Calculated properties

Formula & System & Functional & Remark & Result \\
\hline
the aqueous cleavage of the Si-O bond of Si(OH)-O at a corner of the prism Si6O9, on the edge between its two triangles, whose other corners bear H (a cluster model of SiO2) by acid hydrolysis with H3O⁺ & 3 further explicit waters, etchant at 1 mol/L, associative path & ωB97M-V/C-PCM//B3LYP-D4 & this method missed its lab check; probably too high, as the hydronium must stay beside the bond & ΔG‡(25 °C, largest rise from reactants or any earlier minimum) 98.9 kJ mol⁻¹; log10 of the per-bond transition state theory rate in s⁻¹ at 25 °C in 1 M etchant -4.5 \\
SiOCH model surface of methylated a-SiO2 (2.8 Si-CH3/nm², 1.4 OH/nm²) & reaction O-H* + SiH3(nBu) → O-SiH2(nBu)* + H2 (SiH3(nBu) = butylsilane), supercell area 1.45 nm², p_gas = 10 Pa & transition-state theory on rev-vdW-DF2//r2SCAN+rVV10 & this method missed its lab check on sticking probabilities; one patch of a glass that a learned potential made; the slab may have a lower form & log10 of the site-normalised net rate (s⁻¹) at 150 °C, parallel reactions not considered -13.3; log10 of the site-normalised net rate (s⁻¹) at 250 °C, parallel reactions not considered -11.1; log10 of the site-normalised net rate (s⁻¹) at 350 °C, parallel reactions not considered -9.5; log10 of the site-normalised net rate (s⁻¹) at 450 °C, parallel reactions not considered -8.4 \\
bond-breaking step CH3OH* → CH2OH* + H* on fluorine-precovered iridium (111), 13.6 F nm⁻² & in-plane cell area 1.03 nm² & rev-vdW-DF2 & - & C–H distance in the transition state, breaking bond 1.51 Å; rigid-slab imaginary frequency at the first-order saddle point, given as a positive number 516 cm^-1; net atomic Bader charges summed over the adsorbate in the transition state 0.45 e; ZPE correction to Ea,fwd -0.11 eV \\
isolated Cu adatom on Cu(111) with 0.25 ML of Ag substituted into the surface layer & - & transition-state theory on r2SCAN+rVV10 & not checked against measurements; the added element's arrangement is assumed; the prefactor is assumed, and may be tenfold off & rate constant kex(25 °C) per path for exchange with a surface atom 7.7e-06 s⁻¹; rate constant kex(100 °C) per path for exchange with a surface atom 0.027 s⁻¹; rate constant kex(250 °C) per path for exchange with a surface atom 300 s⁻¹; rate constant kex(400 °C) per path for exchange with a surface atom 53000 s⁻¹ \\